Calculated properties

crystal, system, method, remark, surface energy (mean of both faces) [J/m2], energy relative to the bulk monoclinic (P21/c) phase [meV per cation], magnitude of the difference between its faces' vacuum levels [eV]
"slab model of the monoclinic HfO2 (100) surface (P21/c, free-standing, 6 cation layers)", adsorbate-free (2 × 1) surface unit cell, r²SCAN on r²SCAN+rVV10 geometries, not checked against measurements, 1.97, 556.1, 0.00
"slab model of the monoclinic Hf0.5Zr0.5O2 (111) surface (P21/c, free-standing, 5 cation layers)", "Hf and Zr planes interleaved one by one, 1×2 periodic cell, both faces bare", r²SCAN+rVV10, not checked against measurements, 1.64, 502.4, 0.01